Computed values

compound & space group & theory & result \\
\hline
IrRh$_{2}$Te$_{3}$S$_{6}$ & C2/m, #12 & r2SCAN & transverse speed of sound in a polycrystal 1.410 km/s; elastic Debye temperature 172.4 K \\
NbNiCu2 & Pmmn & BLYP & density of states within about 0.2 eV of the Fermi level 0.619 states/eV per atom \\